Q: What does HSE06@PBE give for Cd₂Zn₂S₃Se [P3m1, No. 156] (-1.5% biaxial strain in the (0001) plane)?
A: The calculated E_gap is 1.63 eV.

Q: What does DFT (PBE) give for ordered Hf₀.₅Ti₀.₅O₂ [P4/nbm, No. 125]?
A: The calculated E_gap is 3.01 eV.
When Hf0.5Ti0.5O2 (orthorhombic, Pbcn) is measured, the optical gap is 3.42 eV (film, annealed, indirect allowed transition, XPS Hf:Ti 0.38:0.62, optical absorption).

Q: What does GW (G0W0 from PBE) give for ordered Al₀.₇₅In₀.₂₅As [P4̄3m, No. 215]?
A: The calculated E_gap is 1.87 eV.

Q: What does GW (G0W0 from PBE) give for ordered Sn₀.₅Si₀.₅O₂ [P2₁2₁2, No. 18]?
A: The calculated E_gap is 4.46 eV.